Simulation summary

r2SCAN+rVV10 gives orthorhombic BaCd2S3 [Cmc2_1] an energy offset between the first and second valence bands of 0.23 eV.
r2SCAN predicts that trigonal NbO6TaZn [P-31c] has an energy offset between the first and second valence bands of 0.00 eV.
r2SCAN gives β-Ba3Ge4 [P42/mnm] an energy offset between the first and second valence bands of 0.00 eV.
r2SCAN+rVV10 gives tetragonal AlCuTe4Zn2 [I-42m] an energy offset between the first and second valence bands of 0.00 eV.
r2SCAN predicts that Fr3ZnH5 [I4/mcm] has an energy offset between the first and second valence bands of 1.11 eV.
r2SCAN+rVV10 predicts that Sr2ZnBiAs [Cmc21] has an energy offset between the first and second valence bands of 0.49 eV.
r2SCAN gives orthorhombic Er2HfS5 [Pnma] an energy offset between the first and second valence bands of 0.09 eV.
r2SCAN+rVV10 gives orthorhombic Cs2PdSTe [Imm2] an energy offset between the first and second valence bands of 0.15 eV.
r2SCAN gives monoclinic IO8P2Tl [C2/m] an energy offset between the first and second valence bands of 0.57 eV.
r2SCAN+rVV10 predicts that monoclinic I6InK2Rb3 [C2/m] has an energy offset between the first and second valence bands of 0.96 eV.
r2SCAN+rVV10 gives ThGeS4 [I41/amd] an energy offset between the first and second valence bands of 0.35 eV.
r2SCAN+rVV10 predicts that monoclinic P [C2/m] has an energy offset between the first and second valence bands of 0.07 eV.
r2SCAN+rVV10 gives rhombohedral NaSe2Tb [R-3m] an energy offset between the first and second valence bands of 0.00 eV.
r2SCAN+rVV10 gives rhombohedral PtS2 [R-3m] an energy offset between the first and second valence bands of 0.23 eV.
r2SCAN gives HfTaO3N [P21] an energy offset between the first and second valence bands of 0.07 eV.
r2SCAN gives Tl3ThF7 [Cm] an energy offset between the first and second valence bands of 0.03 eV.